| formula | space group | case | theory | remark | result |
|---|---|---|---|---|---|
| Sr3CaCu2Sb2 | P-4m2 | - | GGA-PBEsol | - | Hill shear modulus 23.92 GPa; Young's modulus (Voigt–Reuss–Hill average) 58.76 GPa; highest Gamma-point phonon wavenumber of the calculated cell 170.0 cm⁻¹; E_mix (ref. Sr2CuSb and Ca2CuSb, both Fm-3m) 8.162 meV per atom; Poisson's ratio (Hill) 0.228; isotropic aggregate VP 3.678 km s⁻¹ |
| ScAgCrWO8 | I-4m2 | - | B3PW91 | doubtful: it includes the strain energy of another functional's geometry | E_mix (ref. ScAgCr2O8 and ScAgW2O8, both I-4m2) 39.32 meV per atom |
| MnZn | Pm-3m | - | LDA | - | net magnetization 1.36 μ_B/atom |
| TiGeTe4 | - | neutral Te-on-Ti antisite in a sheet, 36-atom cell | HSE | - | calculated max. energy gap near EF 0.956 eV; calculated highest occupied to lowest unoccupied eigenvalue gap 0.956 eV |
| AuAg8 | I4/mmm | (110) surface, 12.2 Å film | HSE | - | work function 4.12 eV |
| Ag7Cu2(1 0 0) | C2/m | thickness t = 17.3 Å | HSE12s | doubtful: it includes the strain energy of another functional's geometry | E_surf 0.97 J m-2 |
| Sc2CuSe4 | I4_1/amd | bromine on the selenium site, substitution level 1/16 | HSE | - | substitution energy -1.40 eV |
| MgCuAs | P63mc | (10-10) surface, 17.7 Å film | HSE | - | work function 4.61 eV |
| Hf3N | P6322 | - | mBEEF | - | density of states within about 0.4 eV of the Fermi energy 0.500 states/eV per atom |
| HfTaTe2Se2 | P2/m | - | r2SCAN+D3(BJ) | - | mean atomic volume 26.1 Å³/atom |
| RaMg2S3(0 1 0) | Immm | thickness t = 10.4 Å | r2SCAN+D4 | - | calculated minimum direct band gap 2.716 eV |
| ScRhTe | F-43m | iridium on the rhodium site, substitution level 1/8 | r²SCAN | - | substitution energy 0.55 eV |